Calculated properties

BEEF-vdW run on Ag3LaSi [No. 8], keeping the LaAg3Ga lattice finished: density of states within about 0.2 eV of the Fermi level = 0.466 states/eV per atom
LDA run on inverse perovskite InTi3N, uniaxially strained by +1.5% along [001] finished: energy relative to the unstrained cell = 0.137 meV/atom, uniaxial stress, positive in tension = 0.205 GPa
evGW@r²SCAN run on InB3N4 [Cm], +0.5% biaxial strain in the (001) plane finished: computed smallest direct gap = 1.990 eV
PET-MAD-S 1.6 (machine-learned potential) run on CdSn2ZnTe4 [C2/m] finished: shear modulus (Hill average) = 19.53 GPa, Young's modulus (Hill average) = 51.08 GPa, Poisson's ratio (Hill average) = 0.308, longitudinal speed of sound in a polycrystal = 3.248 km/s, transverse speed of sound in a polycrystal = 1.712 km/s, elastic Debye temperature = 185.8 K